Crystal; Symmetry; Case; Functional; Substitution energy [eV]
Ti4HfN5; R-3m; Zr-for-Hf substitution, on 1 of 4 sublattice sites; DFT-PBE; -0.03